Simulation summary

Crystal & Symmetry & System & Functional & Remark & Result \\
\hline
ZrCo4Au & F-43m & Al_Co center, site fraction 1/16 & hybrid DFT (HSE06) & - & density of states N(E) averaged over approximately EF ± 0.4 eV 0.305 states/eV per atom; near-EF spin polarization 4.06 %; largest on-site spin moment 2.096 μ_B \\
D03 Fe3Ga & - & Hg_Ga center, x_Hg = 12.5% & DFT (r2SCAN) & doubtful: the average over energy may be far from the value at the Fermi level itself, and can even change the other way & density of states N(E) averaged over approximately EF ± 0.4 eV 0.747 states/eV per atom; near-EF spin polarization -55.96 % \\
La3IrPt & C2/m & - & hybrid DFT (HSE06) & - & density of states N(E) averaged over approximately EF ± 0.4 eV 0.581 states/eV per atom \\
Mg3RhPd2Ga3 & P-62m & Ca_Mg center, site fraction 1/9 & r2SCAN+SOC & - & density of states N(E) averaged over approximately EF ± 0.4 eV 0.344 states/eV per atom \\
Ba6IrPtAu2 & R3 & neutral Pt_i center, 30-site supercell & vdW-DF & - & density of states N(E) averaged over approximately EF ± 0.4 eV 0.578 states/eV per atom \\
Ti5Ni5Ge6 & Pm & - & r2SCAN+rVV10 & - & density of states N(E) averaged over approximately EF ± 0.4 eV 0.636 states/eV per atom \\
TiNbAl3Pt3 & Pmm2 & - & DFT (r2SCAN) & - & density of states N(E) averaged over approximately EF ± 0.4 eV 0.594 states/eV per atom; polycrystalline shear modulus in the Voigt-Reuss-Hill approximation 78.48 GPa; Hill-averaged Young's modulus 204.8 GPa; ΔE_mix vs. Pmmn Nb2Al3Pt3 and Pmmn Ti2Al3Pt3 0.659 meV per atom; Voigt-Reuss-Hill Poisson ratio ν_VRH 0.305; polycrystalline P-wave velocity 5.087 km/s \\
Ge4P5N3 & R3 & - & DFT (r2SCAN) & - & density of states N(E) averaged over approximately EF ± 0.4 eV 0.169 states/eV per atom \\
ZrAuGe2 & P4/mmm & neutral V_Zr center, 32-site supercell & hybrid DFT (HSE06) & - & density of states N(E) averaged over approximately EF ± 0.4 eV 0.412 states/eV per atom \\
MnAu2Al & P63/mmc & neutral Al-on-Mn antisite, 32-atom cell & DFT (r2SCAN) & - & density of states N(E) averaged over approximately EF ± 0.4 eV 0.257 states/eV per atom; near-EF spin polarization -4.93 %; net magnetic moment of the simulation cell (spin only) 31.52 μ_B; largest on-site spin moment 4.443 μ_B \\
Zr3AlS & Cmcm & - & DFT (r2SCAN) & - & density of states N(E) averaged over approximately EF ± 0.4 eV 0.639 states/eV per atom \\
CuMnRhSe4 & Imma & Sb_Se center (next to 1 Cu, 2 Mn and 1 Rh), site fraction 1/16 & r2SCAN-L & not the ground state & density of states N(E) averaged over approximately EF ± 0.4 eV 0.377 states/eV per atom; near-EF spin polarization 34.24 %; net magnetic moment of the simulation cell (spin only) 11.78 μ_B; largest on-site spin moment 3.313 μ_B \\
Nb3B4 & C2/m & Ag substituting for Nb (12-fold site), 1 in 15 & r2SCAN+D3(BJ)-ATM & - & density of states N(E) averaged over approximately EF ± 0.4 eV 0.229 states/eV per atom \\
Ru2RhCo3Al6 & Pm & - & r2SCAN+rVV10 & - & density of states N(E) averaged over approximately EF ± 0.4 eV 0.328 states/eV per atom \\
Zr3N2 & Immm & - & MGGAC & - & density of states N(E) averaged over approximately EF ± 0.4 eV 0.412 states/eV per atom \\
LaZnC & C2/m & Cu substituting for Zn, 1 in 8 & DFT (r2SCAN) & - & density of states N(E) averaged over approximately EF ± 0.4 eV 0.671 states/eV per atom \\